At the MACE-MPA-0 (machine-learned potential) level, Co2MoPtSi5 (space group Cm, #8) shows a Hill-averaged shear modulus GH of 48.56 GPa, a Hill-averaged Young's modulus of 133.3 GPa, a ν_VRH of 0.373, a polycrystalline longitudinal sound velocity of 5.866 km/s, an isotropic aggregate VS of 2.643 km/s and a θD from the mean sound velocity of 363.2 K. At the rVV10 level, C6H4F4Cl2N2 (space group P-1, #2) shows a Hill-averaged shear modulus GH of 5.94 GPa, a Hill-averaged Young's modulus of 15.37 GPa and a ν_VRH of 0.294. At the DFT (PBEsol) level, LiO4Re (space group I4_1cd, #110) shows a Hill-averaged shear modulus GH of 10.01 GPa, a Hill-averaged Young's modulus of 26.61 GPa, an elastic constant C11 of 36.38 GPa, an elastic constant C12 of 14.65 GPa and an elastic constant C13 of 24.16 GPa. At the MACE-MPA-0 (machine-learned potential) level, InMg5Pd (space group P4/mmm, #123) shows a Hill-averaged shear modulus GH of 22.28 GPa, a Hill-averaged Young's modulus of 56.97 GPa, an elastic constant C11 of 69.93 GPa, an elastic constant C12 of 27.04 GPa, an elastic constant C13 of 34.09 GPa and an elastic constant C33 of 56.37 GPa.